Simulation summary

Crystal; Space group; Theory; Result
BaAuSi; P213; r²SCAN; surface energy for the energetically favored orientation and termination 0.68 J/m2
La3InCl3; Pm-3m; r²SCAN+rVV10; "surface energy for the energetically favored orientation and termination 0.44 J/m2; WF of the most easily formed facet in its most stable termination 2.09 eV"